Computed values

Within DFT-PBEsol, neutral V_{Ti} (site 2 of 2) in WTi₃O₈ [Immm, no. 71] (vs. pure elements, 36 atoms/cell) (remark: doubtful) is found to have a ΔE_f of 4.04 eV.